Within r2SCAN+U, interstitial gallium in Na$_{2}$SrMnV$_{2}$O$_{8}$ [P2$_{1}$/c, monoclinic] (remark: with the framework broken) is found to have a binding energy of a single interstitial Ga atom of -2.61 eV. Interstitial gallium in Hf$_{2}$ZrN$_{2}$ [R$\bar{3}$m, rhombohedral] was studied in DFT-r2SCAN, where its binding energy of a single interstitial Ga atom equals -2.74 eV, its relaxation volume of one Ga interstitial equals 17.6 Å3 and its change in total magnetization of the cell upon insertion of one Ga atom equals 0.00 μ_B. Within DFT-r2SCAN, interstitial gallium in TaNbC [P3m1, trigonal] is found to have a binding energy of a single interstitial Ga atom of -3.96 eV, a relaxation volume of one Ga interstitial of 18.4 Å3 and a change in total magnetization of the cell upon insertion of one Ga atom of 0.00 μ_B. Within DFT-r2SCAN, interstitial gallium in orthorhombic Ni$_{4}$B$_{3}$ (remark: with one B atom pushed out of its site, with the framework broken) is found to have a binding energy of a single interstitial Ga atom of -2.31 eV. Within DFT-r2SCAN, interstitial gallium in Zr$_{4}$N$_{5}$ [C2/m, monoclinic] (remark: with one Zr atom pushed out of its site, with the framework broken) is found to have a binding energy of a single interstitial Ga atom of -1.75 eV.